DFT results

BaIn2O4 (R-3m) (with the lattice vectors of BaBi2O4) was studied in rev-vdW-DF2 (remark: doubtful), where its reciprocal of the direction-averaged inverse hole effective mass equals 2.991 m₀.

Within DFT-PBEsol, Sr4Sn3O10 (I4/mmm) (biaxially strained by +2.4% in the (100) plane) is found to have a reciprocal of the direction-averaged inverse hole effective mass of 1.278 m₀, a strain energy Es of 13.84 meV atom⁻¹ and a mean biaxial stress (tension positive) of 6.549 GPa.

Within vdW-DF2, KAg2PCl6 (R3) (+3% equibiaxial strain in (0001), other strain components zero) (remark: doubtful) is found to have a reciprocal of the direction-averaged inverse hole effective mass of 1.948 m₀.

Within rVV10, C16H10CdN4S4 (C2) (remark: doubtful) is found to have a reciprocal of the direction-averaged inverse hole effective mass of 3.924 m₀.

BaCrO4 (barium chromate) (I41/a) (-1% [100] uniaxial strain) was studied in DFT-r2SCAN (remark: doubtful), where its reciprocal of the direction-averaged inverse hole effective mass equals 2.424 m₀.

Within r2SCAN+D3(BJ), La2Si2O7 (lanthanum disilicate) (P21) (remark: doubtful) is found to have a reciprocal of the direction-averaged inverse hole effective mass of 2.804 m₀.

C12H10Cl2HgN2O4 (P-1) was studied in r2SCAN+D3(BJ) (remark: doubtful), where its reciprocal of the direction-averaged inverse hole effective mass equals 2.013 m₀.

C3H6Cl6Si3 (P-1) (under 2 GPa) was studied in rev-vdW-DF2, where its reciprocal of the direction-averaged inverse hole effective mass equals 2.718 m₀.

KLiWO4 (lithium potassium tungstate) (I-4) was studied in DFT-PBEsol (remark: doubtful), where its reciprocal of the direction-averaged inverse hole effective mass equals 5.529 m₀.

Within LAK, ZrSn2S4Se2 (Cm) (+2.4% [010] uniaxial strain) (remark: doubtful) is found to have a reciprocal of the direction-averaged inverse hole effective mass of 1.100 m₀.

ordered Cd0.6Mg0.4S0.2Te0.8 (Cm) was studied in DFT-r2SCAN (remark: doubtful), where its reciprocal of the direction-averaged inverse hole effective mass equals 0.361 m₀.

zinc aluminate spinel (under +4.5% shear between [001] and [110]) was studied in DFT-PBEsol, where its reciprocal of the direction-averaged inverse hole effective mass equals 0.871 m₀, its strain energy Es equals 8.360 meV atom⁻¹ and its shear stress component equals 6.276 GPa.